First-principles data

GGA-PBEsol gives Ga3AlAs3P in Pm an avg. NN distance at the P site (4 neighbors) of 2.390 Å.
GGA-PBEsol gives InGa3P4 in Cm an avg. NN distance at the P site (4 neighbors) of 2.405 Å.
GGA-PBEsol predicts that InGa5Al2P8 in Cm has an avg. NN distance at the P site (4 neighbors) of 2.383 Å.